According to G₀W₀@r²SCAN, Lu2Te3 (Fddd) (start: r²SCAN, carriers: electrons) has a minimum eigenvalue of the G0W0 electron effective mass tensor of 0.31 m0, a G₀W₀ conduction-band effective mass in the heavy-mass direction of 0.33 m0, an assured G0W0 electron DOS effective mass of 0.45 m0, a G0W0 Fermi surface complexity factor for electrons of 4.6 and an assured Fermi surface complexity factor for electrons from G0W0 of 1.8.
At the G₀W₀@r²SCAN level, SrAgP (P63/mmc) (start: r²SCAN, carriers: electrons) shows a minimum eigenvalue of the G0W0 electron effective mass tensor of 0.08 m0, a G₀W₀ conduction-band effective mass in the heavy-mass direction of 0.31 m0, an assured G0W0 electron DOS effective mass of 0.11 m0, a G0W0 Fermi surface complexity factor for electrons of 1.1 and an assured Fermi surface complexity factor for electrons from G0W0 of 0.9.